Simulation summary

We ran r²SCAN+rVV10 on NiOF$_{3}$ [#12] (uniaxial [010] strain of -1.6%) and found that its average volume per atom is 12 Å³ per atom. When CaAg$_{2}$Se$_{4}$ [#88] (under an applied pressure of 1 GPa) is calculated with PBEsol, the average volume per atom is 23 Å³ per atom. We ran GAM on In$_{8}$As$_{7}$Sb [#115] and found that its average volume per atom is 32 Å³ per atom. We ran PBEsol on FeRh$_{2}$Zn [#123] and found that its average volume per atom is 13 Å³ per atom. When beta-Al$_{2}$TiO$_{5}$ [#63] (under biaxial strain of -1.2% in the (001) plane) is calculated with PBEsol, the average volume per atom is 10 Å³ per atom. We ran PBEsol on Zn$_{2}$Ni$_{12}$CuAg [#65] (under biaxial strain of -2.25% in the (001) plane) and found that its average volume per atom is 11 Å³ per atom. When HfZrN2 [P-6m2] (started as P3m1) is calculated with PBEsol, the average volume per atom is 12 Å³ per atom. When ZnO$_{2}$ [#225] is calculated with r²SCAN, the average volume per atom is 10 Å³ per atom. We ran MACE-MPA-0 (machine-learned potential) on Ag$_{2}$SbScSe$_{4}$ [#40] (remark: doubtful: it relaxed to a cell whose proportions differ from the given one's by over 8%) and found that its average volume per atom is 29 Å³ per atom. When RuCo$_{3}$Ni$_{3}$ [#160] (under biaxial strain of +1.5% in the (0001) plane) is calculated with PBEsol, the average volume per atom is 11 Å³ per atom. When C5 Hf1 Ta2 Ti1 V1 [Pm] (+2.4% equibiaxial strain in (001)) is calculated with MACE-MPA-0 (machine-learned potential), the average volume per atom is 11 Å³ per atom. When UIn [#123] is calculated with PBEsol, the average volume per atom is 21 Å³ per atom. When LaSc$_{3}$As$_{4}$Se$_{4}$ [#6] (under biaxial strain of +1.5% in the (010) plane) is calculated with HSE06, the average volume per atom is 21 Å³ per atom. We ran PET-OMat-S (machine-learned potential) on Mn$_{5}$Fe$_{4}$Ni [#123] and found that its average volume per atom is 11 Å³ per atom. We ran SevenNet-l3i5 (machine-learned potential) on Co$_{2}$PtNi$_{4}$ [#44] and found that its average volume per atom is 12 Å³ per atom. We ran PBEsol on Cs$_{2}$LiVI$_{6}$ [#164] and found that its average volume per atom is 38 Å³ per atom.